Calculated properties

transition state 2 for aqueous-phase rupture of the In–P bond by H₂O in an In(OH)2(H2O)-PH2 cluster representing InP, 1 further explicit water, in pure water, hydrolysis; at this point: In-P breaks
functional: B3LYP-D4/C-PCM
In-P bond distance (bond to the leaving group): 3.249 angstrom
imaginary frequency (absolute value): 40 1/cm

the fourth transition state in the aqueous cleavage of the In-P bond of In(OH)2(H2O)-PH2 (a cluster model of InP) by acetic acid, 3 further explicit waters, etchant at 1 mol/L, a path on which the metal first binds the new group; at this point: In-O breaks
functional: B3LYP-D4/C-PCM
In-P bond distance (bond to the leaving group): 2.696 angstrom
imaginary frequency (absolute value): 30 1/cm